With harmonic transition-state theory on optB88-vdW//rev-vdW-DF2, we obtain for the reaction Mo(C6H6)* + O* → Mo* + cyclo[CH(O)CHCHCHCHCH]* on Mo(111) (remark: the same calculation in rev-vdW-DF2 missed its lab check on barriers; the saddle is only one stage's, and another may be higher; DFT didn't follow the whole path) a log10 of the forward rate constant in s⁻¹ at 200 °C, per site at unit coverages of -7.9, a log10 of the forward rate constant in s⁻¹ at 300 °C, per site at unit coverages of -4.5, a log10 of the forward rate constant in s⁻¹ at 400 °C, per site at unit coverages of -2.1 and a log10 of the site-normalized backward rate constant in s⁻¹ at unit coverages, 300 °C of 10.7.

Calculations on the elementary step MoOI4* → MoI4* + O* on Si-terminated MoSi2(10-11) (hexagonal phase) with harmonic transition-state theory on optB88-vdW//rev-vdW-DF2 (remark: the same calculation in rev-vdW-DF2 missed its lab check on barriers; the saddle has no imaginary mode on a rigid slab; further bonds break past the saddle) yield a log10 k_fwd (s⁻¹) at 200 °C of 9.7, a log10 k_fwd (s⁻¹) at 300 °C of 10.2, a log10 k_fwd (s⁻¹) at 400 °C of 10.6 and a log10 of the reactive sticking probability at 300 °C of 0.0.

Calculations on the reaction CH2C(O)CHCO* → CHC(O)CHCO* + H* on Co(0001) with harmonic transition-state theory on rev-vdW-DF2 (remark: this method missed its lab check on barriers) yield a log10 k_fwd (s⁻¹) at 200 °C of 6.2, a log10 k_fwd (s⁻¹) at 300 °C of 7.4, a log10 k_fwd (s⁻¹) at 400 °C of 8.3 and a log10 of the site-normalized backward rate constant in s⁻¹ at unit coverages, 300 °C of 9.1.

Calculations on the conversion of adsorbed Ti(NH2)F and adsorbed hydrogen into adsorbed Ti(NH2) and adsorbed HF on N/Ti-terminated TiN(100) with harmonic transition-state theory on RPBE//rev-vdW-DF2 (remark: freeing the products takes more than this barrier; a much lower path may exist; a reactant or product has no intact minimum) yield a log10 of the forward rate constant in s⁻¹ at 200 °C, per site at unit coverages of -13.2, a log10 of the forward rate constant in s⁻¹ at 300 °C, per site at unit coverages of -8.6 and a log10 of the forward rate constant in s⁻¹ at 400 °C, per site at unit coverages of -5.3.

Calculations on the reaction dmbd* + O* → CH3C(CH2)C(CH2)CH2* + OH* on Ru(10-15) (dmbd: 2,3-dimethylbutadiene) with harmonic transition-state theory on r2SCAN+rVV10//rev-vdW-DF2 (remark: the same calculation in rev-vdW-DF2 missed its lab check on barriers) yield a log10 of the forward rate constant in s⁻¹ at 200 °C, per site at unit coverages of -4.9, a log10 of the forward rate constant in s⁻¹ at 300 °C, per site at unit coverages of -1.9, a log10 of the forward rate constant in s⁻¹ at 400 °C, per site at unit coverages of 0.3 and a log10 of the site-normalized backward rate constant in s⁻¹ at unit coverages, 300 °C of -0.8.

With harmonic transition-state theory on rev-vdW-DF2, we obtain for the reaction vtms* → Si(CH3)3* + CH2CH* on Cu(111) (vtms: vinyltrimethylsilane, SiC5H12) (remark: this method missed its lab check on barriers) a log10 k_fwd (s⁻¹) at 200 °C of 2.6, a log10 k_fwd (s⁻¹) at 300 °C of 4.2, a log10 k_fwd (s⁻¹) at 400 °C of 5.4, a log10 of the site-normalized backward rate constant in s⁻¹ at unit coverages, 300 °C of 7.7 and a log10 of the reactive sticking probability at 300 °C of -8.2.

With harmonic transition-state theory on optB88-vdW//rev-vdW-DF2, we obtain for the reaction ring-C6* → chain-C6* on Ru/Si-terminated CsCl-type RuSi(110) (chain-C6: a chain of bare carbon atoms, ring-C6: a ring of bare carbon atoms) (remark: the same calculation in rev-vdW-DF2 missed its lab check on barriers; the surface itself rearranges) a log10 k_fwd (s⁻¹) at 200 °C of -6.2, a log10 k_fwd (s⁻¹) at 300 °C of -2.7 and a log10 k_fwd (s⁻¹) at 400 °C of -0.3.

Calculations on the surface dissociation step AlH3F* + * → AlH2F* + H* on Al/Ir-terminated IrAl(110) with harmonic transition-state theory on RPBE//rev-vdW-DF2 (remark: the barrier may be too low, as DFT didn't follow the whole path) yield a log10 k_fwd (s⁻¹) at 200 °C of 11.7, a log10 k_fwd (s⁻¹) at 300 °C of 12.0 and a log10 k_fwd (s⁻¹) at 400 °C of 12.2.

With harmonic transition-state theory on rev-vdW-DF2, we obtain for CH3CH(CH)NC(CH3)NCH(CH3)CH3(ads) → CH3CH(CH3)NC(CH3)N(ads) + CH3CHCH(ads) on mixed-terminated (Al/Co) CoAl(110) (remark: this method missed its lab check on barriers; the program warned about an electronic state) a log10 k_fwd (s⁻¹) at 200 °C of 5.7, a log10 k_fwd (s⁻¹) at 300 °C of 7.0, a log10 k_fwd (s⁻¹) at 400 °C of 8.0 and a log10 of the site-normalized backward rate constant in s⁻¹ at unit coverages, 300 °C of -0.3.

With harmonic transition-state theory on optB88-vdW//rev-vdW-DF2, we obtain for the surface reaction Mo(NH)I2(ads) + H(ads) → Mo(NH)I(ads) + HI(ads) on Mo/N-terminated β-Mo2N(001) (remark: the same calculation in rev-vdW-DF2 missed its lab check on barriers; the program warned about an electronic state; only an estimate, as no saddle converged) a log10 of the forward rate constant in s⁻¹ at 200 °C, per site at unit coverages of -10.4, a log10 of the forward rate constant in s⁻¹ at 300 °C, per site at unit coverages of -6.3, a log10 of the forward rate constant in s⁻¹ at 400 °C, per site at unit coverages of -3.3 and a log10 of the site-normalized backward rate constant in s⁻¹ at unit coverages, 300 °C of 9.2.

With harmonic transition-state theory on rev-vdW-DF2, we obtain for H2(ads) → 2 H(ads) on Rh(211) (remark: this method missed its lab check on barriers; it probably has a faster way to split) a log10 k_fwd (s⁻¹) at 200 °C of 13.0, a log10 k_fwd (s⁻¹) at 300 °C of 13.1, a log10 k_fwd (s⁻¹) at 400 °C of 13.1, a log10 of the site-normalized backward rate constant in s⁻¹ at unit coverages, 300 °C of 8.8 and a log10 of the reactive sticking probability at 300 °C of 0.0.

Calculations on the reaction Ta(HN(CH3)2)(NH)* → Ta(NH)* + HN(CH3)2* on N-terminated ε-TaN(10-11) with harmonic transition-state theory on RPBE//rev-vdW-DF2 (remark: the barrier may be too low, as DFT didn't follow the whole path; the barrier may be far too high, as the path may not begin at the reactant's lowest pose) yield a log10 k_fwd (s⁻¹) at 200 °C of -0.1, a log10 k_fwd (s⁻¹) at 300 °C of 2.2, a log10 k_fwd (s⁻¹) at 400 °C of 3.8 and a log10 of the site-normalized backward rate constant in s⁻¹ at unit coverages, 300 °C of 0.8.

With harmonic transition-state theory on optB88-vdW//rev-vdW-DF2, we obtain for Rh(CH2CHCH2)(CO)2* ⟶ Rh(CH2CHCH)(CO)2* + H* at the Si-terminated (011) facet of RhSi (MnP structure type, lattice constants b < a < c) (remark: the same calculation in rev-vdW-DF2 missed its lab check on barriers; a lower path, on which other bonds change too, may exist) a log10 k_fwd (s⁻¹) at 200 °C of 0.8, a log10 k_fwd (s⁻¹) at 300 °C of 3.1, a log10 k_fwd (s⁻¹) at 400 °C of 4.7, a log10 of the site-normalized backward rate constant in s⁻¹ at unit coverages, 300 °C of 1.8 and a log10 of the reactive sticking probability at 300 °C of 0.0.

With harmonic transition-state theory on optB88-vdW//rev-vdW-DF2, we obtain for AlCl3* + ScCl3* → AlCl4* + ScCl2* on Al3Sc(111) (Al/Sc termination) (remark: the same calculation in rev-vdW-DF2 missed its lab check on barriers; only an estimate, as no saddle converged; further bonds break past the saddle) a log10 of the forward rate constant in s⁻¹ at 200 °C, per site at unit coverages of -0.6, a log10 of the forward rate constant in s⁻¹ at 300 °C, per site at unit coverages of 1.8 and a log10 of the forward rate constant in s⁻¹ at 400 °C, per site at unit coverages of 3.5.

Calculations on dissociation of cyclo[CH(SiH3)CHCHCHCH]* into cyclo[CH(SiH2)CHCHCHCH]* and H* on the Ni-terminated (100) slab of δ-Ni2Si (b < a < c) with harmonic transition-state theory on r2SCAN+rVV10//rev-vdW-DF2 (remark: the same calculation in rev-vdW-DF2 missed its lab check on barriers; it probably has a faster way to split) yield a log10 k_fwd (s⁻¹) at 200 °C of 13.0, a log10 k_fwd (s⁻¹) at 300 °C of 13.1, a log10 k_fwd (s⁻¹) at 400 °C of 13.1, a log10 of the site-normalized backward rate constant in s⁻¹ at unit coverages, 300 °C of 11.0 and a log10 of the reactive sticking probability at 300 °C of 0.0.

With harmonic transition-state theory on optB88-vdW//rev-vdW-DF2, we obtain for cleavage of hydrogen from surface-bound SiH2Cl, with SiHCl and H both staying adsorbed, on Mo3Si(110) terminated by silicon (remark: the same calculation in rev-vdW-DF2 missed its lab check on barriers) a log10 k_fwd (s⁻¹) at 200 °C of 11.0, a log10 k_fwd (s⁻¹) at 300 °C of 11.4, a log10 k_fwd (s⁻¹) at 400 °C of 11.7 and a log10 of the site-normalized backward rate constant in s⁻¹ at unit coverages, 300 °C of 13.1.

With harmonic transition-state theory on optB88-vdW//rev-vdW-DF2, we obtain for the decomposition of surface-bound CH3C(C)C(CH2)CH2 to surface-bound CH2CCH2 and CH3CC on aluminum-terminated RuAl(100) (remark: the same calculation in rev-vdW-DF2 missed its lab check on barriers) a log10 k_fwd (s⁻¹) at 200 °C of -2.3, a log10 k_fwd (s⁻¹) at 300 °C of 0.5, a log10 k_fwd (s⁻¹) at 400 °C of 2.5 and a log10 of the site-normalized backward rate constant in s⁻¹ at unit coverages, 300 °C of 2.6.

With harmonic transition-state theory on optB88-vdW//rev-vdW-DF2, we obtain for cleavage of hydrogen from surface-bound SiHF3, with SiF3 and H both staying adsorbed, on CoSi2(111) terminated by silicon (remark: the same calculation in rev-vdW-DF2 missed its lab check on barriers; DFT didn't follow the whole path) a log10 k_fwd (s⁻¹) at 200 °C of 5.8, a log10 k_fwd (s⁻¹) at 300 °C of 6.9, a log10 k_fwd (s⁻¹) at 400 °C of 7.6, a log10 of the site-normalized backward rate constant in s⁻¹ at unit coverages, 300 °C of 0.4 and a log10 of the reactive sticking probability at 300 °C of -6.2.

Calculations on the reaction TaCp(CO)* → Ta(Cp)* + CO* on Al-terminated Al3Ta(110) with harmonic transition-state theory on r2SCAN+rVV10//rev-vdW-DF2 (remark: the same calculation in rev-vdW-DF2 missed its lab check on barriers; a much lower path may exist; an earlier saddle may be higher) yield a log10 k_fwd (s⁻¹) at 200 °C of -6.3, a log10 k_fwd (s⁻¹) at 300 °C of -2.9, a log10 k_fwd (s⁻¹) at 400 °C of -0.4 and a log10 of the site-normalized backward rate constant in s⁻¹ at unit coverages, 300 °C of 6.8.

Calculations on the reaction (Cp)* + O* → cyclo[CCHCHCHCH]* + OH* on Ni(111) with harmonic transition-state theory on rev-vdW-DF2 (remark: this method missed its lab check on barriers) yield a log10 of the forward rate constant in s⁻¹ at 200 °C, per site at unit coverages of -1.9, a log10 of the forward rate constant in s⁻¹ at 300 °C, per site at unit coverages of 0.7, a log10 of the forward rate constant in s⁻¹ at 400 °C, per site at unit coverages of 2.5 and a log10 of the site-normalized backward rate constant in s⁻¹ at unit coverages, 300 °C of 8.1.

With harmonic transition-state theory on optB88-vdW//rev-vdW-DF2, we obtain for the reaction C2* → 2 C* on Ni/Si-terminated NiSi(111) (remark: the same calculation in rev-vdW-DF2 missed its lab check on barriers) a log10 k_fwd (s⁻¹) at 200 °C of -6.8, a log10 k_fwd (s⁻¹) at 300 °C of -3.3 and a log10 k_fwd (s⁻¹) at 400 °C of -0.8.

With harmonic transition-state theory on RPBE//rev-vdW-DF2, we obtain for the O-transfer step from adsorbed WOF3 to the W(110) surface, WOF3* → WF3* + O* (remark: the barrier may be too low, as DFT didn't follow the whole path) a log10 k_fwd (s⁻¹) at 200 °C of 5.0, a log10 k_fwd (s⁻¹) at 300 °C of 6.3, a log10 k_fwd (s⁻¹) at 400 °C of 7.2 and a log10 of the site-normalized backward rate constant in s⁻¹ at unit coverages, 300 °C of 2.8.

With harmonic transition-state theory on r2SCAN+rVV10//rev-vdW-DF2, we obtain for the surface dissociation step CHOH* + * → COH* + H* on Al/Rh-terminated RhAl(110) (remark: the same calculation in rev-vdW-DF2 missed its lab check on barriers) a log10 k_fwd (s⁻¹) at 200 °C of 7.6, a log10 k_fwd (s⁻¹) at 300 °C of 8.5, a log10 k_fwd (s⁻¹) at 400 °C of 9.2 and a log10 of the site-normalized backward rate constant in s⁻¹ at unit coverages, 300 °C of 4.6.

With harmonic transition-state theory on rev-vdW-DF2, we obtain for the reaction CH3C(CH)N* → CH3CCH* + N* on Co/Si-terminated CoSi(100) (remark: this method missed its lab check on barriers) a log10 k_fwd (s⁻¹) at 200 °C of -1.9, a log10 k_fwd (s⁻¹) at 300 °C of 0.8, a log10 k_fwd (s⁻¹) at 400 °C of 2.7 and a log10 of the site-normalized backward rate constant in s⁻¹ at unit coverages, 300 °C of 6.6.